Simulation summary

| crystal | space group | case | theory | electronic density of states near the Fermi level (within about 0.4 eV) [states/eV per atom] | spin polarization P close to the Fermi level [%] | total magnetization of the cell [μB] | largest single-site spin moment (m$_{max}$) [μB] |
|---|---|---|---|---|---|---|---|
| Be7FeCu8 | Cmmm | middle pair | LDA | 0.405 | -33.72 | 3.81 | 1.979 |